[r2SCAN] InScS3 (#10): calculated direct band gap = 1.042 eV
[MS-B86bl] PbPd7P2 (#139), -2.4% biaxial strain in the (001) plane (remark: doubtful): DOS near EF (about ±0.2 eV) = 0.393 states/eV per atom
[HSE06+D3(BJ)] Si2H2Cl4 (#14): calculated band-gap energy = 5.79 eV
[MACE-MPA-0 (machine-learned potential)] Al4CoNi2 (#123): formation energy = -0.56 eV/atom
[r2SCAN] ZnRuLaSr3O8 (#38), -0.8% biaxial strain in the (100) plane: unit-cell parameter a = 5.609 Å, unit-cell parameter b = 5.503 Å, cell length c = 12.49 Å, mass density = 5.997 g cm⁻³, average nearest-neighbor distance = 2.104 Å, shortest O nearest-neighbour distance = 1.918 Å
[HISS] PbCoGdSi2 (#42): DOS near EF (about ±0.4 eV) = 0.261 states/eV per atom, electron spin polarization in an energy window around EF = 4.58 %, maximum site-projected spin moment = 7.130 Bohr magnetons
[PBEsol] Al3B4P5As2 (#44): cell volume per atom = 15.6 Å^3/atom
[PET-MAD-S 1.6 (machine-learned potential)] Al4Ni5W (#123), -3% biaxial strain in the (001) plane: cell volume per atom = 11.8 Å^3/atom
[r2SCAN] IrNb (#62): DOS near EF (about ±0.4 eV) = 0.707 states/eV per atom
[PBEsol] Li2CaAg2As2 (R-3m), +0.75% uniaxial strain along [0001]: DOS near EF (about ±0.2 eV) = 0.135 states/eV per atom, energy difference ΔE with respect to the unstrained lattice = 0.207 meV per atom, stress along the uniaxial loading direction (positive for tension) = 0.606 GPa
[OFR2] SrMoO3 (Imma) (remark: doubtful): DOS near EF (about ±0.2 eV) = 0.401 states/eV per atom
[evGW0@r2SCAN] AlCuSc2O5 (#156), on the lattice of Sc2CuGaO5: calculated direct band gap = 1.432 eV
[N12] Hg4ZnS4Se (#1) (remark: doubtful: the gap is so narrow that the bands may be crossed or inverted): calculated direct band gap = 0.023 eV
[MACE-MPA-0 (machine-learned potential)] Bi5Ir2O12 (#12): G_VRH = 36.20 GPa, Hill Young's modulus EH = 97.22 GPa, Voigt-Reuss-Hill Poisson ratio ν_VRH = 0.343, polycrystalline longitudinal sound velocity = 4.000 km/s, transverse wave speed cT in a polycrystalline solid = 1.956 km/s, elastic-constant Debye temperature TD = 265.4 K
[PBEsol0] InCdSbTe (#160): calculated direct band gap = 1.498 eV
[LDA] GaNiV (#194): cell volume per atom = 12.0 Å^3/atom